First-principles data

We ran PBEsol on r2SCAN+rVV10 geometries on perovskite SrTiO3 with 2 substitutional Al_Ti and 1 V_O in 8 formula units (lowest arrangement found, stress-free, space group Amm2, pseudocubic axes a ≤ b ≤ c) (remark: this method missed its lab check; its symmetry isn't settled) and found that its optical dielectric constant ε_opt (E ∥ a) is 5.55, its ε^∞_bb is 5.55 and its high-frequency dielectric constant along c is 5.63.
When a periodic stack of TiO2 and SiO2 (100) layers sharing one rutile lattice (1 and 1 cation planes in turn, stress-free, space group Cmmm, the ideal rutile cell's axes) is calculated with LDA (remark: the same calculation in PBEsol on the r2SCAN+rVV10 structure missed its lab check), the optical dielectric constant ε_opt (E ∥ a) is 5.25, the ε^∞_bb is 5.25 and the high-frequency dielectric constant along c is 6.56.
When Bi/F co-substituted rutile TiO2 (1 Ti-site Bi and 1 O-site F per 8 f.u.) (most stable configuration found, cell and ions fully relaxed, Cm symmetry, ideal rutile axes (a ≤ b)) is calculated with PBEsol on r2SCAN+rVV10 geometries (remark: this method missed its lab check), the optical dielectric constant ε_opt (E ∥ a) is 6.33, the ε^∞_bb is 6.33 and the high-frequency dielectric constant along c is 7.54.
We ran LDA on Sr-site-substituted SrTiO3 in the perovskite structure (6 Ca per 8 f.u.) (stress-free crystal modeled by one SQS with P42mc symmetry, pseudocubic lattice constants a ≤ b ≤ c) (remark: the same calculation in PBEsol on the r2SCAN+rVV10 structure missed its lab check) and found that its optical dielectric constant ε_opt (E ∥ a) is 6.14, its ε^∞_bb is 6.14 and its high-frequency dielectric constant along c is 5.83.
We ran PBEsol on r2SCAN+rVV10 geometries on rutile TiO2 with 4 Ti replaced by Sc and 4 by Sb in a supercell of 8 formula units (lowest arrangement found, stress-free, space group Cmmm, the ideal rutile cell's axes a ≤ b) (remark: this method missed its lab check) and found that its optical dielectric constant ε_opt (E ∥ a) is 4.39, its ε^∞_bb is 4.39 and its high-frequency dielectric constant along c is 4.92.
We ran PBEsol on r2SCAN+rVV10 geometries on Al/F co-substituted rutile TiO2 (1 Ti-site Al and 1 O-site F per 8 f.u.) (most energetically favorable configuration examined, (101) film epitaxially constrained to the MoO2 lattice, symmetry P1, ideal rutile parent-cell axes) (remark: this method missed its lab check; for one orientation of the dopants) and found that its optical dielectric constant ε_opt (E ∥ a) is 5.59, its ε^∞_bb is 5.86 and its high-frequency dielectric constant along c is 7.14.
We ran PBEsol on Sn-substituted rutile TiO2 (1 Sn_Ti per 8-f.u. cell) ((001) film, +2% epitaxial strain, P1 phase, parent rutile axes a ≤ b) (remark: the same calculation in PBEsol on the r2SCAN+rVV10 structure missed its lab check) and found that its optical dielectric constant ε_opt (E ∥ a) is 6.28, its ε^∞_bb is 6.30 and its high-frequency dielectric constant along c is 7.84.
When the perovskite compound BaTiO3 ((110) film clamped to the lattice of SrRuO3, space group Amm2, pseudocubic axes a ≤ b) is calculated with LDA (remark: the same calculation in PBEsol on the r2SCAN+rVV10 structure missed its lab check), the optical dielectric constant ε_opt (E ∥ a) is 6.29, the ε^∞_bb is 6.29 and the high-frequency dielectric constant along c is 6.60.
When In-doped, O-deficient anatase TiO2 (2 In_Ti + 1 V_O in 12 f.u.) (relaxed to zero stress, lowest-energy configuration sampled, SG P1, axes as in ideal anatase, a ≤ b) is calculated with LDA (remark: the same calculation in PBEsol on the r2SCAN+rVV10 structure missed its lab check), the optical dielectric constant ε_opt (E ∥ a) is 6.01, the ε^∞_bb is 5.53 and the high-frequency dielectric constant along c is 5.58.
We ran PBEsol on r2SCAN+rVV10 geometries on rutile TiO2 with 2 Gd for Ti and 1 O vacancy in 8 formula units (lowest arrangement found, stress-free, space group C2, the ideal rutile cell's axes a ≤ b) (remark: this method missed its lab check) and found that its optical dielectric constant ε_opt (E ∥ a) is 5.33, its ε^∞_bb is 5.33 and its high-frequency dielectric constant along c is 5.91.
We ran PBEsol on r2SCAN+rVV10 geometries on rutile TiO2 with 2 Mg for Ti and 4 Ta for Ti in 12 formula units (lowest arrangement found, stress-free, space group Cmmm, the ideal rutile cell's axes a ≤ b) (remark: this method missed its lab check) and found that its optical dielectric constant ε_opt (E ∥ a) is 6.10, its ε^∞_bb is 6.10 and its high-frequency dielectric constant along c is 6.69.
We ran LDA on a coherent periodic TiO2/SiO2 multilayer in the anatase structure with (001)-oriented layers (3 and 1 cation planes in turn, stress-free, space group C2, the ideal anatase cell's axes a ≤ b) (remark: the same calculation in PBEsol on the r2SCAN+rVV10 structure missed its lab check) and found that its optical dielectric constant ε_opt (E ∥ a) is 5.80, its ε^∞_bb is 5.80 and its high-frequency dielectric constant along c is 5.62.